Calculated properties

Rb2VMnF6 (Fm-3m, No. 225); LDA+U; highest spin magnetic moment among all atomic sites 4.535 Bohr magnetons
Pb6Sn2Se7Te (Pm), neutral Se vacancy (site 1 of 7), 32-atom cell, from the pure elements; GAM (remark: doubtful: it includes the strain energy of another functional's geometry); E_form 1.8 eV
Sc8C2O(110) surface (C2/m, No. 12), 11.2 Å thick; DFT (r2SCAN); work function Φ 3.0 eV
Cu2NiAlTe4 (I-42m, No. 121); DFT (LDA) (remark: doubtful: it includes the strain energy of another functional's geometry); mixing enthalpy with respect to I-42m Cu3AlTe4 and I-42m Ni3AlTe4 7.411 meV per atom
CaZrTeO6 (P312), H substituting for O, 1 in 18; AM05; computed largest gap near E_F 1.923 eV; computed HOMO-LUMO energy gap ΔE_HL 0.026 eV
TaMo8 (I4/mmm), (100) surface, 9.4 Å film; hybrid DFT (HSE06); computed E_g 0.0 eV
BaSr (Fd-3m), (110) surface, 10.1 Å film; hybrid DFT (HSE06) (remark: doubtful: it includes the strain energy of another functional's geometry); surface formation energy 0.3 J/m2
RbAgH2Br4(010) surface (I222, No. 23), 12.1 Å thick; HISS; computed E_g 4.9 eV
pyrochlore La2Ir2O7, phosphorus-for-oxygen substitution (next to 4 La), sublattice concentration 1/28; vdW-DF-C09; electronic density of states near the Fermi level (within about 0.4 eV) 0.379 states/eV per atom
La2RhAu3Zn4 (P-4m2, No. 115); r²SCAN+SOC; electronic density of states near the Fermi level (within about 0.4 eV) 0.563 states/eV per atom
MgPtAl5 (P4/mmm), Ga substituting for Al (11-fold site), 1 in 20; r²SCAN+SOC; electronic density of states near the Fermi level (within about 0.4 eV) 0.309 states/eV per atom
AcCN2F(010) surface (P21/m, No. 11), 12.3 Å thick; mBEEF; electron affinity (EA) 1.2 eV
high-temperature BaSiO3(001) surface, 6.2 Å thick; rigid-ion Morse (force field); surface formation energy 0.5 J/m2
TaNb2WS8 (Pmm2, No. 25); r²SCAN+SOC; electronic density of states near the Fermi level (within about 0.4 eV) 0.496 states/eV per atom
Ba2Sr2Ge2AsSe7 (P1, No. 1), dopants on mutually distant sites; hybrid DFT (HSE06); minimum distance between the two arsenic atoms 6.395 Å
NbWO4 (I41md, No. 109), neutral vacancy on the niobium sublattice, supercell size: 36 atoms; DFT (r2SCAN); avg. 1NN radial relaxation around the defect (+ outward, − inward) 0.077 Å; maximum atomic displacement in the host lattice 0.439 Å
MgBeZn2Te4(11-20) surface (P3m1, No. 156), 8.5 Å thick; DFT-PBEsol; electron affinity (EA) 3.1 eV
Ti3Se5 (P-1, No. 2), iodine-for-selenium substitution (site 3 of 5), sublattice concentration 1/20; GFN1-xTB (tight binding); electronic density of states near the Fermi level (within about 0.4 eV) 2.511 states/eV per atom
In3Ga2Te5 (C2/m, No. 12), neutral indium-on-tellurium antisite defect (site 1 of 3), 30 atoms per supercell, pure elements as reference; r²SCAN+D3(BJ)-ATM; E_form 0.7 eV
Pt3Se4Te2 (Cm, No. 8), free-standing 2D crystal, 2-layer slab; r²SCAN+D3(BJ) (remark: doubtful); ionization energy 4.4 eV
MoIr2(001) surface (I41/amd, No. 141), 17.3 Å thick; DFT-PBEsol; electronic density of states near the Fermi level (within about 0.2 eV) 0.787 states/eV per atom
LaCuAuGe2(100) surface (I-4m2, No. 119), 4.3 Å thick; DFT (r2SCAN); nearest-neighbor distance averaged over all atoms 2.597 Å; separation of the film's two opposite outermost atomic planes 2.334 Å; minimum interatomic distance 2.455 Å
NbIr5Ga4 (P4/mmm, No. 123); SOGGA; electronic density of states near the Fermi level (within about 0.2 eV) 0.284 states/eV per atom
Pd3Ni3Sn2 (Pmmm, No. 47), neutral nickel-on-palladium antisite defect (next to 4 Ni, 4 Pd and 4 Sn), supercell size: 32 atoms; r²SCAN+rVV10; electronic density of states near the Fermi level (within about 0.4 eV) 0.700 states/eV per atom